Computed values

low-density amorphous InGaZnO4 (5.24 g/cm³), Zn atom (bonded to 4 O; 2.03 Å from the defect) at an O vacancy (charge +2; the missing O was bonded to 1 Ga and 2 Zn; nearest metals Zn at 1.9 Å, Zn at 2.0 Å, Ga at 2.2 Å, Zn at 3.3 Å and Ga at 3.5 Å) by r2SCAN meta-GGA (remark: not checked against measurements; a learned potential made the glass; without the cell's charged background, about 0.2 eV higher per unit of positive charge; with the core hole its sign may differ) => initial-state contribution to the Zn 1s binding energy shift from the average over Zn atoms in the defect-free film 0.09 eV, initial-state Zn 1s core-level binding energy shift relative to the same atom in the defect-free structure 0.17 eV
amorphous In-Ga-Zn-O (In:Ga:Zn = 1:2:1), Zn atom (neighbours O at 1.96, 2.00 and 2.00 Å; H at 1.64 Å; nearest metal Zn at 2.89 Å; 1.64 Å from the defect) at an O vacancy holding two H (charge 0; as two H on metals; the missing O was bonded to 1 Ga and 3 Zn; nearest metals Zn at 1.7 Å, Zn at 1.9 Å, Zn at 1.9 Å, Ga at 2.4 Å and In at 3.5 Å) by r2SCAN meta-GGA (remark: not checked against measurements; a learned potential made the glass; includes a lasting rearrangement of the glass; with the core hole its sign may differ) => initial-state contribution to the Zn 1s binding energy shift from the average over Zn atoms in the defect-free film 0.89 eV, initial-state Zn 1s core-level binding energy shift relative to the same atom in the defect-free structure 1.13 eV
amorphous In-Ga-Zn-O (In:Ga:Zn = 5:1:6), Zn atom (bonded to 4 O; 3.26 Å from the defect) at interstitial H (charge -1; as a hydroxyl; nearest metals Zn at 2.4 Å, Zn at 2.5 Å, In at 2.7 Å, Zn at 2.9 Å and Zn at 3.3 Å) by r2SCAN meta-GGA (remark: not checked against measurements; a learned potential made the glass; it may ionize in a larger cell; metals trap two of the electrons, and in HSE06 such forms are almost never as stable as charge +1; without the cell's charged background, about 0.2 eV higher per unit of positive charge; with the core hole its sign may differ) => initial-state contribution to the Zn 1s binding energy shift from the average over Zn atoms in the defect-free film 0.26 eV, initial-state Zn 1s core-level binding energy shift relative to the same atom in the defect-free structure -0.04 eV
amorphous In-Ga-Zn oxide (In:Ga:Zn = 2:1:1), Zn atom (bonded to 5 O; to 4 O without the defect; 3.50 Å from the defect) at an O vacancy (charge 0; the missing O was bonded to 4 In; nearest metals In at 1.9 Å, In at 2.2 Å, In at 2.6 Å, In at 2.7 Å and Zn at 3.2 Å) by r2SCAN meta-GGA (remark: not checked against measurements; a learned potential made the glass; with the core hole its sign may differ) => initial-state contribution to the Zn 1s binding energy shift from the average over Zn atoms in the defect-free film -0.11 eV, initial-state Zn 1s core-level binding energy shift relative to the same atom in the defect-free structure 0.12 eV
amorphous Ga-Zn oxide (Ga:Zn = 1:5), Zn atom (bonded to 4 O; to 3 O without the defect; 2.74 Å from the defect) at an O vacancy holding one H (charge +1; as H on metal; the missing O was bonded to 4 Zn; nearest metals Zn at 1.7 Å, Zn at 2.1 Å, Zn at 2.7 Å, Zn at 2.7 Å and Ga at 3.2 Å) by r2SCAN meta-GGA (remark: not checked against measurements; a learned potential made the glass; without the cell's charged background, about 0.2 eV higher per unit of positive charge; with the core hole its sign may differ) => initial-state contribution to the Zn 1s binding energy shift from the average over Zn atoms in the defect-free film 0.33 eV, initial-state Zn 1s core-level binding energy shift relative to the same atom in the defect-free structure -0.22 eV
amorphous In-Ga-Zn oxide (In:Ga:Zn = 1:1:2), Zn atom (bonded to 4 O and 1 H; to 4 O without the defect; 1.68 Å from the defect) at interstitial H (charge -1; as H on metal; nearest metals Zn at 1.7 Å, Zn at 1.7 Å, Ga at 2.5 Å, Zn at 3.0 Å and Ga at 3.2 Å) by r2SCAN meta-GGA (remark: not checked against measurements; a learned potential made the glass; usually not the lowest form at this charge; without the cell's charged background, about 0.2 eV higher per unit of positive charge; with the core hole its sign may differ) => initial-state contribution to the Zn 1s binding energy shift from the average over Zn atoms in the defect-free film 0.25 eV, initial-state Zn 1s core-level binding energy shift relative to the same atom in the defect-free structure 0.13 eV
amorphous In-Ga-Zn-O (In:Ga:Zn = 1:3:6), Zn atom (bonded to 4 O; 3.56 Å from the defect) at an O vacancy (charge +2; the missing O was bonded to 2 Ga and 2 Zn; nearest metals Zn at 2.4 Å, Ga at 2.4 Å, Zn at 2.5 Å, Ga at 3.0 Å and Zn at 3.1 Å) by r2SCAN meta-GGA (remark: not checked against measurements; a learned potential made the glass; without the cell's charged background, about 0.2 eV higher per unit of positive charge; with the core hole its sign may differ) => initial-state contribution to the Zn 1s binding energy shift from the average over Zn atoms in the defect-free film -0.76 eV, initial-state Zn 1s core-level binding energy shift relative to the same atom in the defect-free structure 0.09 eV
amorphous In-Ga-Zn oxide (In:Ga:Zn = 2:1:2), Zn atom (bonded to 4 O; 3.76 Å from the defect) at an O vacancy (charge 0; the missing O was bonded to 2 In and 2 Zn; nearest metals Zn at 1.6 Å, Zn at 1.7 Å, In at 1.9 Å, In at 2.6 Å and Ga at 3.4 Å) by r2SCAN meta-GGA (remark: not checked against measurements; a learned potential made the glass; with the core hole its sign may differ) => initial-state contribution to the Zn 1s binding energy shift from the average over Zn atoms in the defect-free film -0.27 eV, initial-state Zn 1s core-level binding energy shift relative to the same atom in the defect-free structure -0.11 eV
amorphous In-Ga-Zn-O (In:Ga:Zn = 3:1:2), Zn atom (bonded to 4 O; 3.86 Å from the defect) at interstitial H (charge +1; as a hydroxyl; nearest metals Zn at 2.2 Å, Ga at 2.5 Å, Ga at 2.8 Å, Zn at 2.8 Å and In at 3.0 Å) by r2SCAN meta-GGA (remark: not checked against measurements; a learned potential made the glass; without the cell's charged background, about 0.2 eV higher per unit of positive charge; with the core hole its sign may differ) => initial-state contribution to the Zn 1s binding energy shift from the average over Zn atoms in the defect-free film 0.16 eV, initial-state Zn 1s core-level binding energy shift relative to the same atom in the defect-free structure -0.14 eV
amorphous Ga-Zn-O with Ga:Zn = 1:2, Zn atom (bonded to 4 O; 2.51 Å from the defect) at interstitial H (charge -1; as a hydroxyl; nearest metals Zn at 2.4 Å, Ga at 2.5 Å, Zn at 2.5 Å, Zn at 2.5 Å and Ga at 3.0 Å) by r2SCAN meta-GGA (remark: not checked against measurements; a learned potential made the glass; metals trap two of the electrons, and in HSE06 such forms are almost never as stable as charge +1; without the cell's charged background, about 0.2 eV higher per unit of positive charge; with the core hole its sign may differ) => initial-state contribution to the Zn 1s binding energy shift from the average over Zn atoms in the defect-free film 0.05 eV, initial-state Zn 1s core-level binding energy shift relative to the same atom in the defect-free structure -0.16 eV
amorphous In-Ga-Zn-O (In:Ga:Zn = 4:2:3), Zn atom (bonded to 5 O; 2.31 Å from the defect) at interstitial H (charge -1; as a hydroxyl; nearest metals Zn at 2.3 Å, Zn at 2.3 Å, Zn at 2.5 Å, In at 2.7 Å and In at 3.1 Å) by r2SCAN meta-GGA (remark: not checked against measurements; a learned potential made the glass; it may ionize in a larger cell; metals trap two of the electrons, and in HSE06 such forms are almost never as stable as charge +1; without the cell's charged background, about 0.2 eV higher per unit of positive charge; with the core hole its sign may differ) => initial-state contribution to the Zn 1s binding energy shift from the average over Zn atoms in the defect-free film -0.29 eV, initial-state Zn 1s core-level binding energy shift relative to the same atom in the defect-free structure 0.24 eV
amorphous In-Ga-Zn-O (In:Ga:Zn = 1:1:4), Zn atom (bonded to 4 O; 2.50 Å from the defect) at interstitial H (charge +1; as a hydroxyl; nearest metals Zn at 2.5 Å, Zn at 2.5 Å, Zn at 2.6 Å, Zn at 2.7 Å and Ga at 3.2 Å) by r2SCAN meta-GGA (remark: not checked against measurements; a learned potential made the glass; without the cell's charged background, about 0.2 eV higher per unit of positive charge; with the core hole its sign may differ) => initial-state contribution to the Zn 1s binding energy shift from the average over Zn atoms in the defect-free film 0.68 eV, initial-state Zn 1s core-level binding energy shift relative to the same atom in the defect-free structure 0.36 eV
amorphous In-Ga-Zn-O (In:Ga:Zn = 1:3:2), Zn atom (bonded to 4 O; to 5 O without the defect; 2.63 Å from the defect) at an O vacancy holding one H (charge +1; as H on metal; the missing O was bonded to 2 In, 1 Ga and 1 Zn; nearest metals Ga at 1.7 Å, In at 2.1 Å, In at 2.6 Å, Zn at 2.6 Å and Ga at 3.7 Å) by r2SCAN meta-GGA (remark: not checked against measurements; a learned potential made the glass; without the cell's charged background, about 0.2 eV higher per unit of positive charge; with the core hole its sign may differ) => initial-state contribution to the Zn 1s binding energy shift from the average over Zn atoms in the defect-free film 0.21 eV, initial-state Zn 1s core-level binding energy shift relative to the same atom in the defect-free structure 0.24 eV
amorphous In-Ga-Zn-O (In:Ga:Zn = 2:1:3), Zn atom (bonded to 3 O and 1 H; to 4 O without the defect; 1.81 Å from the defect) at an O vacancy holding one H (charge -1; as H on metal; the missing O was bonded to 1 In, 1 Ga and 2 Zn; nearest metals In at 1.9 Å, Ga at 1.9 Å, Zn at 2.4 Å, Zn at 2.4 Å and Zn at 3.4 Å) by r2SCAN meta-GGA (remark: not checked against measurements; a learned potential made the glass; it may ionize in a larger cell; metals trap two of the electrons, and in HSE06 such forms are almost never as stable as charge +1; without the cell's charged background, about 0.2 eV higher per unit of positive charge; with the core hole its sign may differ) => initial-state contribution to the Zn 1s binding energy shift from the average over Zn atoms in the defect-free film 0.63 eV, initial-state Zn 1s core-level binding energy shift relative to the same atom in the defect-free structure 0.66 eV
amorphous In-Zn-O with In:Zn = 1:2, Zn atom (bonded to 4 O; 3.91 Å from the defect) at interstitial H (charge -1; as H on metal; nearest metals In at 1.9 Å, In at 1.9 Å, In at 3.1 Å, Zn at 3.1 Å and Zn at 3.2 Å) by r2SCAN meta-GGA (remark: not checked against measurements; a learned potential made the glass; usually not the lowest form at this charge; without the cell's charged background, about 0.2 eV higher per unit of positive charge; with the core hole its sign may differ) => initial-state contribution to the Zn 1s binding energy shift from the average over Zn atoms in the defect-free film -0.23 eV, initial-state Zn 1s core-level binding energy shift relative to the same atom in the defect-free structure -0.10 eV
amorphous In-Zn-O with In:Zn = 1:3, Zn atom (bonded to 4 O; 3.65 Å from the defect) at an O vacancy (charge 0; the missing O was bonded to 1 In and 3 Zn; nearest metals Zn at 1.7 Å, Zn at 1.9 Å, In at 2.2 Å, Zn at 2.4 Å and Zn at 3.1 Å) by r2SCAN meta-GGA (remark: not checked against measurements; a learned potential made the glass; it may ionize in a larger cell; with the core hole its sign may differ) => initial-state contribution to the Zn 1s binding energy shift from the average over Zn atoms in the defect-free film 0.16 eV, initial-state Zn 1s core-level binding energy shift relative to the same atom in the defect-free structure 0.07 eV
amorphous In-Zn-O with In:Zn = 1:5, Zn atom (bonded to 4 O; 3.39 Å from the defect) at interstitial H (charge -1; as a hydroxyl; nearest metals In at 2.3 Å, Zn at 2.4 Å, Zn at 2.5 Å, Zn at 2.5 Å and Zn at 2.6 Å) by r2SCAN meta-GGA (remark: not checked against measurements; a learned potential made the glass; metals trap two of the electrons, and in HSE06 such forms are almost never as stable as charge +1; without the cell's charged background, about 0.2 eV higher per unit of positive charge; with the core hole its sign may differ) => initial-state contribution to the Zn 1s binding energy shift from the average over Zn atoms in the defect-free film -0.13 eV, initial-state Zn 1s core-level binding energy shift relative to the same atom in the defect-free structure -0.01 eV
amorphous Ga-Zn-O with Ga:Zn = 1:1, Zn atom (bonded to 5 O; 3.94 Å from the defect) at an O vacancy (charge 0; the missing O was bonded to 2 Ga and 1 Zn; nearest metals Zn at 1.6 Å, Ga at 1.6 Å, Ga at 2.7 Å, Zn at 3.7 Å and Ga at 3.7 Å) by r2SCAN meta-GGA (remark: not checked against measurements; a learned potential made the glass; with the core hole its sign may differ) => initial-state contribution to the Zn 1s binding energy shift from the average over Zn atoms in the defect-free film -0.18 eV, initial-state Zn 1s core-level binding energy shift relative to the same atom in the defect-free structure 0.01 eV